DFT results

crystal, symmetry, case, theory, remark, result, expt.
C4H4N8, P2_1/c, -, rVV10, -, electron effective mass m* 1.67 m_e, -
Al2 Ni1 Ru4 W1, R-3m, "under biaxial strain of +2.4% in the (10-10) plane, other dimensions fixed", DFT-r2SCAN, -, average nearest-neighbor distance ⟨dNN⟩ 2.591 angstrom; minimum first-shell distance around Ru 2.575 angstrom; distance from ruthenium to the furthest atom in its first coordination sphere 3.044 angstrom, -
KAlSe2, I4/mcm, +2.4% biaxial strain in the (001) plane, PBEsol+D3(BJ), doubtful, directionally averaged hole effective mass (harmonic mean) 0.758 m_e, -
I5 Li1 Na4, R-3m, -, DFT-HSE06, -, formation enthalpy -1.44 eV/atom, -
Ga1 Ni1 U1, P-62m, -, DFT-PBEsol, -, lattice constant a 6.446 angstrom; lattice parameter c 4.062 angstrom; mass density 12.49 g/cc; average nearest-neighbor distance ⟨dNN⟩ 2.601 angstrom, "a = 6.702, c = 4.011 Å (Fe2P type, 5 K), density = 11.6 g/cm³ (300 K)"
C8H6Se2, P2_1/c, cell parameters taken from C8H6S2, DD-r2SCANH, -, calculated band-gap energy 4.16 eV, -
Be1 Cd2 Mg3 Se6, P3m1, -, PBEsol0, -, calculated band-gap energy 2.86 eV, -
Mn1 Sb2 Y1, P4/nmm, -, DFT-HSE06, -, calculated band-gap energy 0.00 eV, -